tetragonal MgTc2B2 (No. 127); r²SCAN; magnetic moment: 0.00 Bohr magnetons per atom
orthorhombic In4S3 (No. 36), temperature: 600, bands: hse06, carriers: holes, doping: 19; AMSET without the carriers' screening of phonons (r2SCAN's bands fitted to HSE06's, with spin-orbit coupling); AMSET-calculated hole mobility μh at 600 K: 17 cm2/V·s; second-best-axis μp at 600 K computed with AMSET: 10 cm2/V·s; polar optical phonon (POP) fraction of intrinsic hole scattering at 600 K: 94 %; inverse hole lifetime due to polar phonons in the impurity-free crystal at 600 K: 173.5 per ps; μh (p = 10¹⁹ cm⁻³, 600 K, AMSET): 16 cm2/V·s; hole conductivity σp from AMSET (10¹⁹ holes/cm³, 600 K): 25 S/cm
L21 Ru2TaAl; Meep, on r2SCAN; photomask dense-line image contrast: 91.3 %; mask-induced best-focus difference between two pitches: 9.5 nm
tetragonal TiSn2O4 (No. 135); HSE; magnetic moment: 0.00 Bohr magnetons per atom